Simulation summary

compound & space group & case & theory & remark & result \\
\hline
Mo adatom on free-standing monolayer h-BN & - & - & r²SCAN+rVV10 with spin–orbit coupling & the conduction band edge is a weakly bound state; such values missed their lab check & (1+/0) thermodynamic transition level below the conduction band edge 4.23 eV \\
a-InGaZnO$_{4}$ & - & O atom (bonded to 1 In and 2 Ga; 3.19 Å from the defect) at an O vacancy holding one H (charge +1; as H on metal; the missing O was bonded to 3 In and 1 Zn; nearest metals Zn at 1.9 Å, In at 2.0 Å, In at 2.4 Å, In at 2.4 Å and Ga at 3.5 Å) & HSE06 on r²SCAN geometries & such values missed their lab check; a learned potential made the glass & ¹⁷O NMR quadrupolar coupling parameter C_Q 5.79 MHz \\
gaseous MoCp(OMe)2⁻ & - & triplet, anion of: (cyclopentadienyl)dimethoxomolybdenum & PBE0-D3(BJ)//ωB97X-D3(BJ) & - & singlet–triplet electronic energy gap (E$_{S}$ − E$_{T}$) 0.19 eV \\
gaseous AsMeCl2 & - & - & PBE0-D3(BJ) & - & d(As-C), centre to ligand 1.947 Å; d(As-Cl), centre to ligand 2.184 Å; IAO partial charge of the central As atom 0.75 e; QTAIM atomic charge q(As) at the central atom 1.22 e \\
isolated neutral H–Hg diatomic system & - & zero of energy at infinitely separated atoms, lowest electronic state obtained & scalar-relativistic MP2 & not checked against measurements & pair interaction energy at an interatomic distance of 0.07 Å 8613.2 eV; pair interaction energy at an interatomic distance of 0.1 Å 4899.5 eV; pair interaction energy at an interatomic distance of 0.125 Å 3343.7 eV; pair interaction energy at an interatomic distance of 0.15 Å 2383.3 eV; pair interaction energy at an interatomic distance of 0.2 Å 1323.6 eV; pair interaction energy at an interatomic distance of 0.25 Å 812.9 eV \\
beta-silicon nitride & P6$_{3}$/m & Na atom occupying a Si lattice site (Na$_{\mathrm{Si}}$) & r²SCAN with HSE06 band edges & an unsure finite-size correction; the host's gap may be too narrow & (2−/3−) thermodynamic transition level above the valence band edge 2.61 eV; (2−/3−) thermodynamic transition level below the conduction band edge 3.16 eV \\
tetragonal (P42/nmc) HfO$_{2}$:Tm with Tm at a cation-site fraction of 12.5% and compensating V_O at an O-site fraction of 3.12% & - & no applied stress, one SQS realization with cell contents Hf$_{28}$Tm$_{4}$O$_{62}$ & PBEsol & not checked against measurements; the tetragonal cell is distorted, and is tetragonal only on average; the cell is held, and may deform if free; nearer to cubic than to tetragonal & mean optical dielectric constant 5.04 \\
additional O atom in a-Ta$_{36}$Si$_{14}$N$_{50}$ & - & in one cell, at the most stable site, with nearby atoms Si 1.66, Ta 1.99, Ta 2.14 Å away, without zero-point energy & RPBE on rescaled r²SCAN geometries & not checked against measurements; a learned potential made the glass & E$_{sol}$ (most stable site, per atom, vs. triplet O$_{2}$ gas) -3.74 eV \\